First-principles data

Q: What does PBEsol give for the band of the antisymmetric Si-C stretch of CH3 bonded to Si (mixed with the rock of CH3 bonded to Si; 2 modes per cell) at the reacting site after the step O-H* + SiMe3(NMe2) → O-SiMe3* + HNMe2 on hydroxylated α-Al2O3(0001), with 15.3 bridging OH per nm² (1.4 nm² cell) (remark: the product may have lower forms)?
A: The d_avg of the bonds involved in the stretching mode is 1.882 Å.

Q: What does PBEsol give for the band of the symmetric C-H stretch of CH3 bonded to N (4 modes per cell) at the reacting site after the step O-H* + HfCp(NMe2)3 → O-Hf(C5H5)(NMe2)2* + HNMe2 on SiO2(101) (α-cristobalite, 4.9 single silanols/nm²) (slab model with a cell area of 1.6 nm²) (remark: the product may have lower forms)?
A: The d_avg of the bonds involved in the stretching mode is 1.110 Å.

Q: What does PBEsol give for the band of the antisymmetric N-H stretch of hydrogen-bonded NH2 bonded to Hf and Si (one mode per cell) at the reacting site before the step N-HfCl3* + NH3 → N-HfCl2(NH2)* + HCl (earlier: HfCl4 binds at N-H and loses Cl as HCl) on (0001)-oriented β-Si3N4 with 6.0 NH2 and 6.0 NH surface species per nm² (slab model with a cell area of 1.5 nm²)?
A: The d_avg of the bonds involved in the stretching mode is 1.034 Å.

Q: What does r²SCAN+rVV10 give for the band of the Si-H stretch of SiH bonded to two Ge and Si (one mode per cell) at the reacting site after the step SiH2Cl2(g) → SiHCl2* + H* (at the two atoms of one dimer (bare Si and bare Si)) on clean Si0.25Ge0.75(001)-2×1 (2.5 nm² cell) (remark: the product may have lower forms)?
A: The d_avg of the bonds involved in the stretching mode is 1.492 Å and the k∥ (Cartesian, interatomic, along the bond) is 16.2 eV/Å².

Task: estimate the rev-vdW-DF2 result for the band of the symmetric B-H stretch of BH2 bonded to Ge and Si (one mode per cell) at the reacting site after the step B2H6(g) → BH3* + BH3(g) (at the two atoms of one dimer (bare Si and bare Ge)) on Si(001)-(2×1):H surface (termination intact outside the sites involved) (slab model with a cell area of 2.4 nm²) (remark: the product may have lower forms).
Answer: d_avg of the bonds involved in the stretching mode 1.203 Å

Q: What does rev-vdW-DF2 give for the band of the symmetric N-H stretch of NH2 bonded to Al (one mode per cell) at the reacting site after the step N-H* + Hf(NEtMe)4 → N-Hf(NEtMe)3* + HNEtMe on AlN(10-10), with one NH2 on each top Al and one H on each top N (0.9 nm² cell) (remark: the product may have lower forms)?
A: The d_avg of the bonds involved in the stretching mode is 1.022 Å.

Task: estimate the PBEsol result for the band of the symmetric Ru-O stretch of O bonded to three Ru (mixed with the motion of the slab's own bonds; 4 modes per cell) on Ru(0001), with a quarter layer of O in hcp hollows (2×2) (slab model with a cell area of 1.0 nm²).
Answer: d_avg of the bonds involved in the stretching mode 1.995 Å

Q: What does PBEsol give for the band of the symmetric Mo-O stretch of O bonded to Mo and Zn (mixed with the skeletal bend at Zn bonded to four O; one mode per cell) at the reacting site after the step O-H* + MoO2Cl2 → O-MoO2Cl* + HCl on hydroxylated wurtzite ZnO(0001), with 5.6 bridging OH per nm² (1.1 nm² cell) (remark: the slab has an unscreened polarization field; the product may have lower forms)?
A: The d_avg of the bonds involved in the stretching mode is 1.787 Å.

Q: What does rev-vdW-DF2 give for the band of the O-H stretch of OH bonded to two Hf (one mode per cell) at the reacting site before the step O-H* + SiMe3(NMe2) → O-SiMe3* + HNMe2 on hydroxylated monoclinic HfO2(001), with 7.6 bridging OH per nm² (1.1 nm² cell)?
A: The d_avg of the bonds involved in the stretching mode is 0.971 Å.

Q: What does PBEsol give for the band of the Ge-H stretch of GeH bonded to three Ge (one mode per cell) at the reacting site before the step SiH3CH3(g) → SiH2CH3* + H* (at two bonded surface atoms (bare Ge and bare Ge)) on otherwise H-passivated (110) surface of Ge (slab model with a cell area of 1.4 nm²)?
A: The d_avg of the bonds involved in the stretching mode is 1.558 Å.

Q: What does r²SCAN+rVV10 give for the band of the O-H stretch of OH bonded to Ga (one mode per cell) on amorphous InGaZnO4 with 6.9 OH per nm² (1.2 nm² cell) (remark: one small patch, and a learned potential made the glass)?
A: The d_avg of the bonds involved in the stretching mode is 0.962 Å and the k∥ (Cartesian, interatomic, along the bond) is 50.2 eV/Å².